With r²SCAN+rVV10 with HSE06 band edges, we obtain for P21/c Ca3WO6(001) on F-43m ZnTe(110) a valence band offset E$_v$(film) − E$_v$(substrate) of -3.12 eV and a conduction band offset E$_c$(film) − E$_c$(substrate) of -0.534 eV.
Calculations on Ag/AlGaAs$_2$ (110) with r²SCAN with HSE06 band edges (remark: this method failed a lab check: a barrier's change between two contacts on one III–V crystal; this method failed a lab check: a barrier's change between two nitrides or other such compounds on Si or Ge) yield a Schottky barrier height for electrons of 0.985 eV and a Schottky barrier height for holes of 0.754 eV.
With r²SCAN+rVV10 with HSE06 band edges, we obtain for Pm-3m TiRe(100) on I-4 ZnIn2Te4(001), fit 2 (remark: this method failed a lab check: a barrier's change between two metals on one substrate) a Schottky barrier height for electrons of 0.820 eV and a Schottky barrier height for holes of 0.626 eV.
With r²SCAN+rVV10 with HSE06 band edges, we obtain for MoS$_2$ (0001) [P6$_3$/mmc] with a Ti$_3$AlC$_2$ (0001) [P6$_3$/mmc] overlayer (remark: this method failed a lab check: a barrier's change between two metals on one substrate) a Schottky barrier height for electrons of 0.515 eV and a Schottky barrier height for holes of 0.931 eV.